HfMoSi$_4$Ti$_2$ in Pmm2 / GGA-PBEsol (remark: doubtful: it includes the strain energy of another functional's geometry) / energy of formation -0.5 eV per atom